DFT results

When BaGeTeO6 (space group P312) is calculated with HSE, the enthalpy of formation is -1.83 eV atom⁻¹.
When RbCuO2 (space group Cmcm) is calculated with r²SCAN+U+rVV10, the bulk modulus B_0 is 40 GPa.
When In4S (101) (space group I4/m, tetragonal) is calculated with r²SCAN+rVV10 (remark: perhaps lowered by a distortion), the surface energy γ is 0.42 J/m^2.
We ran r²SCAN on Cu2InBSe4 (001) (space group I-42m, tetragonal) and found that its surface energy γ is 0.40 J/m^2.
When the (100) surface of Hg2GeTe4 (space group I-4) is calculated with r²SCAN+D4, the surface energy γ is 0.35 J/m^2.
We ran r²SCAN+rVV10 on Bi2In2Se5 (space group P-3m1) and found that its density ρ is 7.09 g/cm³, its crystal binding energy relative to isolated atoms is 3.14 eV atom⁻¹ and its density of states at the Fermi level is 0.16 per eV per atom.
When Ca4Ag2O7 (space group P2_1/c, monoclinic) is calculated with perturbation theory (r²SCAN+U), the ε_∞ (AMSET input) is 6.7.
When YScSe3 (space group Cmcm, orthorhombic) is calculated with r²SCAN, the κ_L along a at 300 K (BTE, r2SCAN) is 3.00 W/mK, the lattice thermal conductivity along the b axis at 300 K (BTE, r2SCAN) is 1.62 W/mK, the lattice thermal conductivity κ_L in the c direction at 300 K from the phonon BTE with the r2SCAN functional is 1.59 W/mK, the phonon MFP at 50% of cumulative κ_L at 300 K from the Boltzmann transport equation with r2SCAN is 5.3 nm, the κ_L (avg., isotopically pure, 300 K, r2SCAN-BTE) is 2.10 W/mK and the four-phonon contribution to the total scattering rate of heat-carrying phonons at 300 K (r2SCAN) is 13.97 %.
When SiP4O12 (space group Pbcn) is calculated with HSE06, on the structure from r²SCAN, the electronic contribution to the relative permittivity at the HSE06 level is 2.32.
When LiGaSi (space group F-43m, cubic) is calculated with AMSET without the carriers' screening of phonons (r²SCAN's bands fitted to HSE06's, with spin-orbit coupling), the electron mobility at 600 K (AMSET) is 269 cm²/(V s), the AMSET-calculated power factor (PF) at 600 K, maximised over electron concentration is 64.7 μW/(cm K²), the n-type Seebeck coefficient S (10¹⁹ cm⁻³, 600 K, AMSET) is -351 μV/K, the maximum n-type thermoelectric figure of merit at 600 K for an assumed κ_L is 1.81, the second-best-axis μ_n at 600 K computed with AMSET is 269 cm²/(V s) and the intrinsic electron–polar-phonon scattering rate at 600 K is 13.7 per ps.
When Ag4Bi2O5 (space group Pnna, orthorhombic) is calculated with Boltzmann equation in r²SCAN, the wave-like tunneling fraction of the lattice thermal conductivity at 300 K from the Boltzmann transport equation with r2SCAN is 42.98 %, the κ_L anisotropy (max/min) at 300 K from the r²SCAN phonon BTE is 1.49, the lattice thermal conductivity along the least conductive direction at 300 K (BTE, r2SCAN) is 0.77 W/mK, the average phonon linewidth-to-frequency ratio at 300 K from the Boltzmann transport equation with r2SCAN is 5.72 % and the average lattice thermal conductivity at 300 K (r2SCAN) is 0.899 W/mK.
We ran r²SCAN+rVV10 on LiSrSb (space group Pnma) and found that its density ρ is 4.41 g/cm³, its energy above the convex hull of competing phases is -86 meV/atom and its crystal binding energy relative to isolated atoms is 3.26 eV atom⁻¹.
We ran HSE on Mg4Te3S (space group Pmm2, orthorhombic) and found that its calculated minimum vertical gap between the valence and conduction bands is 2.72 eV, its calculated E_g (with SOC) is 2.54 eV, its density ρ is 3.47 g/cm³ and its energy above the convex hull of competing phases is 37 meV/atom.
We ran r²SCAN, from the Fermi surface on Zr3NiAs2 (space group Pnma, orthorhombic) and found that its average plasma frequency is 2.60 eV.
When CuMg2InSe4 (space group Cm, monoclinic) is calculated with HSE, the calculated VBM–CBM gap is 1.04 eV.
When Sn2SeBr2 (space group R-3m) is calculated with r²SCAN+rVV10, the density ρ is 5.10 g/cm³, the energy above the convex hull of competing phases is 61 meV/atom and the crystal binding energy relative to isolated atoms is 3.12 eV atom⁻¹.
When antiperovskite Li3OBr (space group Pm-3m, cubic) is calculated with r²SCAN, the density ρ is 3.14 g/cm³, the energy above the convex hull of competing phases is 40 meV/atom and the crystal binding energy relative to isolated atoms is 3.63 eV atom⁻¹.
When Al3Si (space group Pm-3m, cubic) is calculated with r²SCAN, the spin polarization of the current (negative for minority spin) is 0.00 %, the min. plasma freq. over all directions is 11.97 eV, the max. eigenvalue of the ω_p tensor is 11.97 eV, the ρλ product is 5.2 10⁻¹⁶ Ω m², the best-axis ρλ product is 5.2 10⁻¹⁶ Ω m² and the resistivity scaling figure of merit ρ_0 × λ (worst axis) is 5.2 10⁻¹⁶ Ω m².
When GeSiO4 (space group P3_121, trigonal) (temperature: 600, bands: hse06, carriers: electrons, doping: 19) is calculated with strained cells' stresses (r²SCAN), the longitudinal elastic constant c_l (input to AMSET) is 86 GPa.
We ran HSE06+D3 on Na2NiO2 (space group Cmc2_1, orthorhombic) and found that its calculated VBM–CBM gap is 3.96 eV.
When CuAu-ordered InAlAs2 is calculated with r²SCAN's bands fitted to HSE06's (with spin-orbit coupling), the HSE06+SOC band gap of the bands used is 1.43 eV.
When Ca2FePtO6 (space group P2_1/c, monoclinic) is calculated with r²SCAN+U, the bulk modulus B_0 is 172 GPa.
Measurements on ZnS (F-43m) find a band gap of 3.6 eV (sphalerite). We ran HSE on zinc-blende ZnS and found that its calculated VBM–CBM gap is 3.43 eV.
When Mg3TeSe2 (space group Cc, monoclinic) is calculated with r²SCAN+rVV10, the modulus of rigidity is 16 GPa and the tensile modulus is 42 GPa.
When Sr2PdAl2 (space group C2/c, monoclinic) is calculated with linear response in r²SCAN, the electron-phonon mass enhancement parameter λ is 0.42.
When RbSO2F (space group P2_1/m, monoclinic) is calculated with HSE, the calculated VBM–CBM gap is 5.72 eV.
When MgCd3S4 (space group P-43m, cubic) is calculated with r²SCAN+rVV10 with the gap of HSE06, with independent particles, the largest principal refractive index at 1550 nm is 2.22.
When MgBeSe2 (space group I-42d, tetragonal) is calculated with r²SCAN, the volume is 21.3 A^3/atom.
We ran AMSET (on HSE06's bands) on Ba4Hf3O10 (space group I4/mmm, tetragonal) (wavelength: 355, thickness: 2000, diameter: 50, bias: 3, gap: HSE06, bands: hse06) and found that its electron mobility in the photodiode is 38.5 cm²/(V s) and its photodiode hole mobility μ_h is 5.7 cm²/(V s).
We ran r²SCAN with the coupling to phonons on Zr2As3Se (space group P4mm) and found that its Sommerfeld coefficient γ (r2SCAN, SOC-corrected where applicable) is 3.60 mJ/(mol K²).
We ran r²SCAN+rVV10 on Pt3Bi2S2 (space group I2_13, cubic) and found that its magnetization M is 0.00 μ_B/atom.
We ran r²SCAN+U on GdTiTaO6 (space group P312) and found that its enthalpy of formation is -3.48 eV atom⁻¹.